When an In atom (neighbours O at 2.09, 2.15, 2.18, 2.36, 2.36 and 2.41 Å; nearest metal Zn at 2.93 Å; 5.06 Å from the defect) at an O vacancy holding one H (charge 0; as H on metal; the missing O was bonded to 1 In, 1 Ga and 2 Zn; nearest metals Ga at 1.8 Å, Zn at 2.1 Å, In at 2.4 Å, Zn at 2.6 Å and Ga at 2.6 Å) in amorphous InGaZnO4 cooled from the melt at 270 K/ps is calculated with HSE06 on r2SCAN geometries (remark: not checked against measurements; a learned potential made the glass; this method's Ga and In couplings were 30 to 70% too small in two measured radicals; the isotropic part lacks core polarization; this form is never the stable one in HSE06), the isotropic part of the ¹¹⁵In hyperfine tensor is 34.1 MHz, the ¹¹⁵In A-tensor principal value (smallest by absolute value) is 32.8 MHz, the A_mid(¹¹⁵In) (hyperfine principal value of intermediate magnitude) is 33.0 MHz and the ¹¹⁵In hyperfine coupling tensor principal component (largest in magnitude) is 36.3 MHz.
When the surface reaction CCHC_ads → CHC_ads + C_ads over Rh(111) is calculated with harmonic transition-state theory on RPBE//rev-vdW-DF2, the base-10 logarithm of the forward reaction rate constant in s⁻¹ at 200 °C is 1.6, the base-10 logarithm of the forward reaction rate constant in s⁻¹ at 300 °C is 3.7, the base-10 logarithm of the forward reaction rate constant in s⁻¹ at 400 °C is 5.2 and the log10 of the reverse rate constant in s⁻¹ at 300 °C, per site at unit coverages is 3.4.
We ran a collision-limit estimate on PBE0-D3(BJ) on the gas-phase reaction Zr(NMe2)3(OMe) → Zr(NMe2)2(OMe) + NMe2 (remark: not checked against measurements) and found that its upper bound on log10(k∞/s⁻¹) at 200 °C is -18.6, its upper bound on log10(k∞/s⁻¹) at 300 °C is -11.9 and its upper bound on log10(k∞/s⁻¹) at 400 °C is -7.1.
When the reaction BN* → B* + N* on Al-terminated RuAl(100) is calculated with harmonic transition-state theory on RPBE//rev-vdW-DF2, the base-10 logarithm of the forward reaction rate constant in s⁻¹ at 200 °C is -10.0, the base-10 logarithm of the forward reaction rate constant in s⁻¹ at 300 °C is -6.0, the base-10 logarithm of the forward reaction rate constant in s⁻¹ at 400 °C is -3.3 and the log10 of the reverse rate constant in s⁻¹ at 300 °C, per site at unit coverages is 4.9.
We ran r2SCAN+rVV10 on a neutral Sn atom on Si's site in H-covered Si(001)-2×1 (2.36 nm² cell) (remark: this method missed its lab check) and found that its segregation energy from the ninth atomic layer to the top atomic layer (negative if favourable) is -0.13 eV, its segregation energy from the ninth atomic layer to the second atomic layer (negative if favourable) is -0.18 eV, its segregation energy from the ninth atomic layer to the third atomic layer (between the dimer rows) (negative if favourable) is -0.28 eV, its segregation energy from the ninth atomic layer to the third atomic layer (under a dimer row) (negative if favourable) is 0.09 eV, its segregation energy from the ninth atomic layer to the fourth atomic layer (between the dimer rows) (negative if favourable) is -0.21 eV and its segregation energy from the ninth atomic layer to the fourth atomic layer (under a dimer row) (negative if favourable) is 0.17 eV.
When atomic ruthenium on the Ru(0001) surface precovered with silicon at 15.7 atoms/nm² (1.02 nm² surface supercell) is calculated with rev-vdW-DF2 (remark: the layer is metastable), the shortest Ru–Si bond length between adsorbate and surface is 2.25 Å.
When the aqueous cleavage of the Si-Cl bond of Si(SiH3)3-Cl (a cluster model of silicon after a halogen's etch) by water (helped by F⁻) (3 additional explicit water molecules, 1 M etchant, direct pathway without adduct formation) is calculated with ωB97M-V/C-PCM//B3LYP-D4 (remark: this method missed its lab check), the ΔGRC relative to isolated reactants (T = 25 °C) is 27.4 kJ/mol and the product-complex free energy at 25 °C, referenced to the free reactants is -26.0 kJ/mol.
We ran r2SCAN+rVV10 on the reaction P-O + HF → P-F + H-O of one molecule with one P-O bond in borophosphosilicate glass with three B and two P to 14 Si (modelled as Si28B6P4O75) (at one 1.56 Å bond picked as typical, with the attacked P bonded to 4 O, and the leaving O to 1 P and 1 Si at an angle of 151° to the bond) (remark: barely checked against measurements; the glass is a bond-switching model; other bonds change too; probably about 0.2 eV too low, to judge by coupled cluster on molecules; the highest of 3 saddles; the H passes by way of another atom; a higher saddle may lie on the way) and found that its ΔE‡ (relative to the separated gas molecule and glass) is 0.82 eV and its barrier height from the molecule's lowest-energy configuration adjacent to the bond is 1.40 eV.
We ran PBE0-D3(BJ)/SMD//B3LYP-D4 with no outer waters and a literature proton hydration energy on the aqueous half-reaction [CrF(H2O)5]²⁺ + e⁻ ⇌ [CrF(H2O)5]⁺ (remark: the same calculation in ωB97M-V/SMD missed its lab check; the method's mean absolute error on like measurements is 0.38 V) and found that its standard redox potential (vs. SHE) is -0.14 V.
We ran harmonic transition-state theory on RPBE//rev-vdW-DF2 on the reaction I2* → 2 I* on Al-terminated θ-CuAl2(001) (remark: the path may rise further; only an estimate, as no saddle converged; a reactant or product has no intact minimum) and found that its log10 of the reverse rate constant in s⁻¹ at 300 °C, per site at unit coverages is -1.0.
We ran ωB97M-V/C-PCM//B3LYP-D4 on the transformation of HF plus Si(OH)2(OSiH3)(CH2CH2CF3) into SiH3(OH) plus SiF(OH)2(CH2CH2CF3) under aqueous conditions (undissociated species, c = 1 mol/L, pure H2O as implicit solvent only) (remark: checked against only a few measurements) and found that its G(products) − G(reactants) at 25 °C is -27.0 kJ/mol.
We ran r²SCAN on an unsupported nanowire of diameter 0.8 nm with its axis along [110], made of RhAl intermetallic (space group Pm-3m, cubic) (16 atoms/cell, cell formula Al8Rh8, 300 K, I ∥ wire axis, site-projected within atomic spheres) (remark: very sensitive to the Fermi level) and found that its ballistic conductance fraction at undercoordinated sites is 99.0 %.